Computed values

Q: What does r2SCAN+D3(BJ)-ATM give for CH7P7O4 (#7) (-1% biaxial strain in the (100) plane)?
A: The atomic volume is 14 Å³/atom.

Task: estimate the HISS result for TiIr4Ge3 (#139).
Answer: atomic volume 14 Å³/atom

Task: estimate the GFN1-xTB (tight binding) result for InGaAl3P5 (#160) (+3.6% biaxial strain in the (0001) plane).
Answer: atomic volume 24 Å³/atom

Q: What does GGA-PBEsol give for TiNb2Sn (P42/mmc)?
A: The atomic volume is 18 Å³/atom.

Q: What does GGA-PBEsol give for Co2Pt2Cu3 (#160)?
A: The atomic volume is 12 Å³/atom.

Task: estimate the HSE result for TaPt6Sn (#123).
Answer: atomic volume 16 Å³/atom

Q: What does r²SCAN give for Y4Au4SiGe3 (#8) (-2.4% biaxial strain in the (010) plane)?
A: The atomic volume is 20 Å³/atom.

Q: What does SCAN give for BaCaAl4Se4Te4 (C222)?
A: The atomic volume is 31 Å³/atom.

Q: What does LDA give for Mg2CuAl (#194)?
A: The atomic volume is 17 Å³/atom.

Q: What does HSE give for FePSe (P21/c) (+1.5% uniaxial strain along [001])?
A: The atomic volume is 14 Å³/atom.

Q: What does GGA-PBEsol give for ordered In0.625Ga0.375As (#12)?
A: The atomic volume is 21 Å³/atom.

Task: estimate the HSE result for La3O (#182).
Answer: atomic volume 28 Å³/atom